First-principles data

Q: What does r2SCAN+rVV10 give for the (100) surface of β (C2/m) Ga2O3 (with water at a chemical potential of -1.0 eV from a free molecule's energy at 0 K, lowest termination found) (remark: not checked against measurements)?
A: The surface energy is 0.89 J/m² and the water coverage is 0 H2O per nm².